First-principles data

| Compound | Case | Method | Remark | Result |
|---|---|---|---|---|
| aqueous-phase scission of the silicon–oxygen bond in Si(OH)F₂-OSi(OH)₃ (a molecular model for SiO₂) by the HF₂⁻ ion | extra explicit waters: 3, etchant: 1 M, mechanism: associative | LC-ωPBE-D3(BJ)/SMD//B3LYP-D4 | this method missed its lab check; in ωB97M-V/SMD it lies below a neighboring minimum, so is no barrier from that side | Gibbs energy of the third transition state relative to the separated reactants (H transfer, 25 °C) 1.4 kJ/mol; Gibbs energy of the fourth transition state relative to the separated reactants (Si-O breaks, 25 °C) 2.7 kJ/mol |
| the aqueous cleavage of the Si-N bond of Si(NHSiH3)(OSiH3)(OH)-NHSiH3 (a cluster model of silicon oxynitride) by OH⁻ | 3 further explicit waters, etchant at 1 mol/L, associative path | LC-ωPBE-D3(BJ)/SMD//B3LYP-D4 | this method missed its lab check; in ωB97M-V/SMD it lies below a neighboring minimum, so is no barrier from that side | Gibbs energy of the third transition state relative to the separated reactants (Si-N breaks, 25 °C) 38.6 kJ/mol |
| the aqueous cleavage of the Si-O bond of SiF3-OAs(OH)2 (a cluster model of arsenic-doped oxide) by H3PO4 | 3 further explicit waters, etchant at 1 mol/L, associative path | PBE0-D3(BJ)/SMD//B3LYP-D4 | this method missed its lab check; in ωB97M-V/SMD it lies below a neighboring minimum, so is no barrier from that side; a structure keeps a stray imaginary mode | Gibbs energy of the third transition state relative to the separated reactants (H transfer, 25 °C) 24.1 kJ/mol |
| the aqueous oxidation of the Ge-Si bond of GeH2(SiH3)-SiH3 (a cluster model of SiGe) by H2O2 with NH3 | 3 further explicit waters, etchant at 1 mol/L, its parts already together, multistep oxidation | ωB97M-V/SMD//B3LYP-D4 | this method missed its lab check; the vibrations don't confirm a saddle | Gibbs energy of the third transition state relative to the separated reactants (Ge-O forms, O-O breaks and 2 H transfers, 25 °C) 78.0 kJ/mol |
| the aqueous cleavage of the Si-Si bond of Si(GeH3)2(OH)-SiH3 (a cluster model of SiGe) by HF2⁻ | 3 further explicit waters, etchant at 1 mol/L, associative path | LC-ωPBE-D3(BJ)/SMD//B3LYP-D4 | this method missed its lab check; the vibrations don't confirm a saddle | Gibbs energy of the third transition state relative to the separated reactants (H transfer, 25 °C) 86.4 kJ/mol |
| the aqueous cleavage of the Si-Ge bond of SiH(GeH3)(OH)-GeH3 (a cluster model of SiGe) by HF | 3 further explicit waters, etchant at 1 mol/L, associative path | r2SCAN-D4/SMD//B3LYP-D4 | this method missed its lab check; in ωB97M-V/SMD it lies below a neighboring minimum, so is no barrier from that side | Gibbs energy of the third transition state relative to the separated reactants (2 H transfers, 25 °C) 38.7 kJ/mol |
| the aqueous cleavage of the In-As bond of InCl2(H2O)-AsH2 (a cluster model of InAs) by HF | 3 further explicit waters, etchant at 1 mol/L, a path on which the metal first binds the new group | r2SCAN-D4/SMD//B3LYP-D4 | this method missed its lab check; the vibrations don't confirm a saddle; includes the metal's uptake of water; the metal may hold too few waters | Gibbs energy of the third transition state relative to the separated reactants (In-As breaks, 25 °C) 38.3 kJ/mol |
| the aqueous cleavage of the In-O bond of In(OH)2(H2O)-OIn(OH)2(H2O) (a cluster model of In2O3) by oxalic acid | 3 further explicit waters, etchant at 1 mol/L, a path on which the metal first binds the new group | LC-ωPBE-D3(BJ)/SMD//B3LYP-D4 | this method missed its lab check; no saddle was found, so a constrained structure stands in for it; includes the metal's uptake of water; the metal may hold too few waters; forms with a further bridge, which can be much lower, were left out | Gibbs energy of the third transition state relative to the separated reactants (In-O breaks, 25 °C) -84.2 kJ/mol |
| aqueous cleavage of the Si-O bond of Si(OH)2-O in the ring Si(OH)2O(Si(OH)2O)3 (a cluster model of SiO2) by HF2⁻ | extra explicit waters: 3, etchant: 1 M, mechanism: associative | LC-ωPBE-D3(BJ)/SMD//B3LYP-D4 | this method missed its lab check; in ωB97M-V/SMD it lies below a neighboring minimum, so is no barrier from that side | Gibbs energy of the third transition state relative to the separated reactants (H transfer, 25 °C) 17.7 kJ/mol; Gibbs energy of the fourth transition state relative to the separated reactants (Si-O breaks, 25 °C) 18.6 kJ/mol |
| aqueous cleavage of the Si-N bond of Si(SiH3)2(NH2)-NHSiH3 (a cluster model of silicon-rich nitride) by acid hydrolysis with H3O⁺ | extra explicit waters: 3, etchant: 1 M, mechanism: associative | LC-ωPBE-D3(BJ)/SMD//B3LYP-D4 | this method missed its lab check; no saddle was found, so a constrained structure stands in for it | Gibbs energy of the third transition state relative to the separated reactants (Si-N breaks, 25 °C) -12.8 kJ/mol |
| splitting of the silicon–nitrogen bond of SiF₂-NH in the SiF₂NH(SiH₂NH)₂ ring, a molecular model of silicon nitride, on reaction with OH⁻ in water | extra explicit waters: 3, etchant: 1 M, mechanism: associative | PBE0-D3(BJ)/SMD//B3LYP-D4 | this method missed its lab check; in ωB97M-V/SMD it lies below a neighboring minimum, so is no barrier from that side | Gibbs energy of the third transition state relative to the separated reactants (Si-N breaks and H transfer, 25 °C) 6.4 kJ/mol |
| the aqueous cleavage of the Ga-As bond of Ga(OH)2(H2O)-AsH2 (a cluster model of GaAs) by H3PO4 | 2 further explicit waters, etchant at 1 mol/L, a path on which the metal first binds the new group | ωB97M-V/C-PCM//B3LYP-D4 | this method missed its lab check; in ωB97M-V/SMD it lies below a neighboring minimum, so is no barrier from that side; includes the metal's uptake of water; the metal may hold too few waters | Gibbs energy of the third transition state relative to the separated reactants (Ga-As breaks, 25 °C) -6.2 kJ/mol |
| aqueous-phase scission of the silicon–nitrogen bond in Si(OH)₃-NHCH₃ (a molecular model for SiCN) by the OH⁻ ion | extra explicit waters: 3, etchant: 1 M, mechanism: associative | ωB97M-V/C-PCM//B3LYP-D4 | this method missed its lab check; in ωB97M-V/SMD it lies below a neighboring minimum, so is no barrier from that side | Gibbs energy of the third transition state relative to the separated reactants (H transfer, 25 °C) -0.2 kJ/mol |
| aqueous cleavage of the Si-N bond of SiH3-NHSiH3 (a cluster model of hydrogen-rich nitride or polysilazane) by F⁻ | extra explicit waters: 3, etchant: 1 M, mechanism: associative | DLPNO-CCSD(T)/CBS//B3LYP-D4 plus ωB97M-V/SMD solvation | this method missed its lab check; no saddle was found, so a constrained structure stands in for it | Gibbs energy of the third transition state relative to the separated reactants (Si-N breaks, 25 °C) 77.2 kJ/mol |
| aqueous cleavage of the B-N bond of B(OH)2-NHBH2 (a cluster model of boron nitride) by HF | extra explicit waters: 3, etchant: 1 M, mechanism: associative | PBE0-D3(BJ)/SMD//B3LYP-D4 | this method missed its lab check; in ωB97M-V/SMD it lies below a neighboring minimum, so is no barrier from that side | Gibbs energy of the third transition state relative to the separated reactants (B-N breaks, 25 °C) 46.0 kJ/mol |
| HF-induced splitting of Si(OH)₃-OSiH₃ (SiO₂ model cluster) at its Si–O bond under aqueous conditions | 1 further explicit water, etchant at 1 mol/L, associative path | DLPNO-CCSD(T)/CBS//B3LYP-D4 plus ωB97M-V/SMD solvation | this method missed its lab check; in ωB97M-V/SMD it lies below a neighboring minimum, so is no barrier from that side | Gibbs energy of the third transition state relative to the separated reactants (Si-O breaks, 25 °C) 37.2 kJ/mol |